DFT results

a (10$\bar{1}$0)-oriented NaBaPdH$_3$ surface [P6$_3$/mmc, No. 194] (top layer BaPdH, then 2 H) was studied in r2SCAN, where its surface LUMO depth below the bulk conduction band minimum equals 0.34 eV and its half the trace of the surface stress tensor (tensile positive) equals 0.3 N/m. a (1 1 0)-oriented Ag$_2$FeSnSe$_4$ surface [Pmn2$_1$, No. 31] (top layer Sn, then Se) was studied in r2SCAN+rVV10, where its surface LUMO depth below the bulk conduction band minimum equals 0.12 eV and its half the trace of the surface stress tensor (tensile positive) equals 0.6 N/m. a (0 1 0)-oriented MnB$_4$O$_7$ surface [Cmcm, No. 63] (top layer O, then 2 B, Mn, 4 O and 2 O) was studied in r2SCAN+U, where its surface LUMO depth below the bulk conduction band minimum equals 1.44 eV and its half the trace of the surface stress tensor (tensile positive) equals 1.6 N/m. a (0 1 0)-oriented MgSiAsP surface [Cc, No. 9] (top layer P, then Si) was studied in r2SCAN, where its surface LUMO depth below the bulk conduction band minimum equals 0.25 eV and its half the trace of the surface stress tensor (tensile positive) equals 0.7 N/m. Within r2SCAN+rVV10, a (1 0 0)-oriented inverse perovskite Ba$_3$GeO surface [Pnma, No. 62] (top layer 2 Ba, then Ge) is found to have a surface LUMO depth below the bulk conduction band minimum of 0.26 eV and a half the trace of the surface stress tensor (tensile positive) of 0.7 N/m. Within r2SCAN+rVV10, a (0 1 1)-oriented C$_2$H$_8$Br$_3$CuNO surface [P$\bar{1}$, No. 2] (top layer Cu, then OH) is found to have a surface LUMO depth below the bulk conduction band minimum of 0.38 eV and a half the trace of the surface stress tensor (tensile positive) of -0.1 N/m. Within r2SCAN+U, a (1 0 0)-oriented SnVO$_4$ surface [Cmmm, No. 65] (top layer O, then SnVO$_2$) is found to have a surface LUMO depth below the bulk conduction band minimum of 0.14 eV and a half the trace of the surface stress tensor (tensile positive) of 1.5 N/m. Within r2SCAN+rVV10, a (1 0 $\bar{1}$)-oriented TlBi$_2$Cl$_7$ surface [P$\bar{1}$, No. 2] (top layer Cl, then Cl and 3 Cl) is found to have a surface LUMO depth below the bulk conduction band minimum of 0.15 eV and a half the trace of the surface stress tensor (tensile positive) of 0.2 N/m. Within r2SCAN, a (0 1 1)-oriented Ba$_4$ZrN$_4$ surface [P$\bar{1}$, No. 2] (top layer Ba, then Ba and N) (remark: The ionisation energy lies outside the usual range, so it may be wrong) is found to have a surface LUMO depth below the bulk conduction band minimum of 0.84 eV and a half the trace of the surface stress tensor (tensile positive) of 0.8 N/m. Within r2SCAN, a (0 1 $\bar{1}$)-oriented Ca$_4$ZrN$_4$ surface [P$\bar{1}$, No. 2] (top layer Ca, then N and Ca) is found to have a surface LUMO depth below the bulk conduction band minimum of 0.53 eV and a half the trace of the surface stress tensor (tensile positive) of 0.7 N/m. Within r2SCAN+U, the (001) surface of NiSb2F8 [C2/c] (ending in F over F) is found to have a surface LUMO depth below the bulk conduction band minimum of 0.76 eV and a half the trace of the surface stress tensor (tensile positive) of 0.0 N/m. a (1 0 0)-oriented Cu$_2$Nb$_8$O$_{21}$ surface [C2/m, No. 12] (top layer Nb, then 2 O) was studied in r2SCAN, where its surface LUMO depth below the bulk conduction band minimum equals 0.24 eV and its half the trace of the surface stress tensor (tensile positive) equals 3.0 N/m.